Computed values

- gaseous HfF4(CO), name: carbonyltetrafluorohafnium: G0W0@ωB97X-D3(BJ)//ωB97X-D3(BJ) (remark: not checked against measurements) binding energy of occupied level 1 (counted from the highest, with levels of like energy grouped) 14.8 eV, binding energy of occupied level 2 (counted from the highest, with levels of like energy grouped) 15.1 eV, binding energy of occupied level 3 (counted from the highest, with levels of like energy grouped) 15.8 eV, binding energy of occupied level 4 (counted from the highest, with levels of like energy grouped) 16.2 eV, binding energy of occupied level 5 (counted from the highest, with levels of like energy grouped) 17.0 eV, binding energy of occupied level 6 (counted from the highest, with levels of like energy grouped) 18.3 eV
- gaseous BaCl2, name: barium dichloride: G0W0@ωB97X-D3(BJ)//ωB97X-D3(BJ) binding energy of occupied level 1 (counted from the highest, with levels of like energy grouped) 10.3 eV
- gaseous Fe(C4H6)(CO)3, name: (butadiene)tricarbonyliron: G0W0@ωB97X-D3(BJ)//ωB97X-D3(BJ) (remark: not checked against measurements) binding energy of occupied level 1 (counted from the highest, with levels of like energy grouped) 8.1 eV, binding energy of occupied level 2 (counted from the highest, with levels of like energy grouped) 8.6 eV, binding energy of occupied level 3 (counted from the highest, with levels of like energy grouped) 8.8 eV, binding energy of occupied level 4 (counted from the highest, with levels of like energy grouped) 8.9 eV, binding energy of occupied level 5 (counted from the highest, with levels of like energy grouped) 9.6 eV, binding energy of occupied level 6 (counted from the highest, with levels of like energy grouped) 11.7 eV
- gaseous AlH2(NMe2), name: (dimethylamido)dihydridoaluminium: G0W0@ωB97X-D3(BJ)//ωB97X-D3(BJ) binding energy of occupied level 1 (counted from the highest, with levels of like energy grouped) 8.8 eV
- gaseous TiCl3(OPh), name: trichloro(phenoxo)titanium: G0W0@ωB97X-D3(BJ)//ωB97X-D3(BJ) (remark: not checked against measurements) binding energy of occupied level 1 (counted from the highest, with levels of like energy grouped) 9.2 eV, binding energy of occupied level 2 (counted from the highest, with levels of like energy grouped) 9.8 eV, binding energy of occupied level 3 (counted from the highest, with levels of like energy grouped) 11.5 eV, binding energy of occupied level 4 (counted from the highest, with levels of like energy grouped) 11.5 eV, binding energy of occupied level 5 (counted from the highest, with levels of like energy grouped) 11.8 eV, binding energy of occupied level 6 (counted from the highest, with levels of like energy grouped) 12.4 eV
- gaseous HiPr-fmd, name: N,N'-diisopropylformamidine: G0W0@ωB97X-D3(BJ)//ωB97X-D3(BJ) binding energy of occupied level 1 (counted from the highest, with levels of like energy grouped) 8.4 eV, binding energy of occupied level 2 (counted from the highest, with levels of like energy grouped) 9.3 eV, binding energy of occupied level 3 (counted from the highest, with levels of like energy grouped) 11.4 eV, binding energy of occupied level 4 (counted from the highest, with levels of like energy grouped) 11.9 eV, binding energy of occupied level 5 (counted from the highest, with levels of like energy grouped) 12.3 eV, binding energy of occupied level 6 (counted from the highest, with levels of like energy grouped) 12.9 eV
- gaseous (CH2SiH2)3, name: 1,3,5-trisilacyclohexane: G0W0@ωB97X-D3(BJ)//ωB97X-D3(BJ) binding energy of occupied level 1 (counted from the highest, with levels of like energy grouped) 10.6 eV, binding energy of occupied level 2 (counted from the highest, with levels of like energy grouped) 11.2 eV, binding energy of occupied level 3 (counted from the highest, with levels of like energy grouped) 11.7 eV, binding energy of occupied level 4 (counted from the highest, with levels of like energy grouped) 12.5 eV, binding energy of occupied level 5 (counted from the highest, with levels of like energy grouped) 13.7 eV, binding energy of occupied level 6 (counted from the highest, with levels of like energy grouped) 14.3 eV
- gaseous Me2O, name: dimethyl ether: G0W0@ωB97X-D3(BJ)//ωB97X-D3(BJ) binding energy of occupied level 1 (counted from the highest, with levels of like energy grouped) 10.3 eV, binding energy of occupied level 2 (counted from the highest, with levels of like energy grouped) 12.1 eV, binding energy of occupied level 3 (counted from the highest, with levels of like energy grouped) 13.8 eV, binding energy of occupied level 4 (counted from the highest, with levels of like energy grouped) 14.4 eV, binding energy of occupied level 5 (counted from the highest, with levels of like energy grouped) 16.5 eV, binding energy of occupied level 6 (counted from the highest, with levels of like energy grouped) 16.5 eV
- gaseous LaI3, name: lanthanum triiodide: G0W0@ωB97X-D3(BJ)//ωB97X-D3(BJ) (remark: not checked against measurements) binding energy of occupied level 1 (counted from the highest, with levels of like energy grouped) 9.8 eV, binding energy of occupied level 2 (counted from the highest, with levels of like energy grouped) 9.9 eV, binding energy of occupied level 3 (counted from the highest, with levels of like energy grouped) 10.1 eV, binding energy of occupied level 4 (counted from the highest, with levels of like energy grouped) 10.6 eV, binding energy of occupied level 5 (counted from the highest, with levels of like energy grouped) 10.9 eV, binding energy of occupied level 6 (counted from the highest, with levels of like energy grouped) 20.2 eV